DFT-PBE gives ordered PbZr0.5Hf0.5O3 (R3m) a bulk modulus B0 of 124 GPa.

PBE+D3(BJ) predicts that Al5P2As3 (R3m) has a bulk modulus B0 of 78 GPa.

rigid-ion Morse (force field) gives ordered Mg0.5Zn0.5SnO3 (Pmc21) a bulk modulus B0 of 148 GPa.

Experimentally, LiIn (Pm-3m) has a bulk modulus of 46 GPa (β-brass type, high-pressure phase, zero-pressure value from fit). MACE-MPA-0 (machine-learned potential) gives LiIn (Pm-3m) a bulk modulus B0 of 28 GPa.